First-principles data

[ωB97X-D3(BJ)] gaseous RhCp(NMe3)⁻, doublet, anion of: (cyclopentadienyl)(trimethylamine)rhodium (remark: a ground state's spin is unsure; the ion is at best metastable): zero-point energy = 5.552 eV
[ωB97X-D3(BJ)] gaseous Nb(O)Me3, name: trimethyloxoniobium: zero-point energy = 2.910 eV